r²SCAN predicts that Li₂TlFeO₄ (I4̄2m) has a largest atomic moment of 3.65 μB, a magnetisation of 0.00 T and a lead of parallel spins over the best other order of -20 meV per magnetic atom.
PBE predicts that K₃VSe₄ (Cmc2₁) has a volume of 32.7 Å³ per atom.
PBE predicts that BaAg₂Al₂ (I4/mmm) has a net magnetic moment of 0.00 μB per atom.
r²SCAN predicts that LiUN₂ (I4₁/amd) has a density of 8.47 g/cm³, an energy above competing phases of -55 meV/atom and a cohesive energy of 5.58 eV/atom.